Computed values

We ran HSE06 on BaSc2Se4O12 (P-1) and found that its heat of formation is -1.95 eV/atom.
When SrCo2O3 (Cmmm) is calculated with HSE06 (remark: doubtful), the net magnetic moment μ is 0.33 μB/atom.
When SnPb7Se4Te4 (Pm) (-2.4% biaxial strain in the (010) plane, other dimensions held) is calculated with rev-vdW-DF2 (remark: doubtful: the gap is so narrow that the bands may be crossed or inverted), the theoretical electronic band gap is 0.11 eV.
We ran PBEsol on CuAu-ordered In0.5Ga0.5P (under biaxial strain of +2.4% in the (001) plane) (remark: doubtful) and found that its static dielectric constant is 14.7.
When MgCd2HgS4 (I-42m) is calculated with PET-OMat-S (machine-learned potential), the heat of formation is -0.71 eV/atom.
When Y2Al3BN6 (R3) is calculated with SCAN+rVV10 (remark: doubtful), the harmonic mean of the directional hole effective masses is 1.051 m_e.
When La2ScSn2 (Immm) is calculated with SevenNet-l3i5 (machine-learned potential) (remark: without LO-TO splitting), the highest phonon wavenumber at q = 0 (without LO–TO splitting) is 162 cm-1.
We ran PBEsol on BeCdHgSe3 (P3m1) (under biaxial strain of +0.5% in the (0001) plane) (remark: doubtful: the gap is so narrow that the bands may be inverted) and found that its harmonic mean of the directional hole effective masses is 0.105 m_e.
We ran LDA on Sc3Ru2Pt (P4/mmm) and found that its theoretical electronic band gap is 0.00 eV.
We ran r²SCAN on Ba2TiTaO6 (Fm-3m) and found that its heat of formation is -3.37 eV/atom.
When C15H7Cl2N4O2 (P21/c) (pressurized to 1 GPa) is calculated with rVV10 (remark: doubtful: the gap is so narrow that the bands may be inverted), the harmonic mean of the directional hole effective masses is 0.827 m_e.
We ran r²SCAN on MgCu2ZnO4 (C2) and found that its V/N is 10.9 A^3/atom.